Q: What does PBE+D3 give for a 2D sheet of gallium(II) sulfide (GaS)?
A: The computed electronic band gap is 2.28 eV.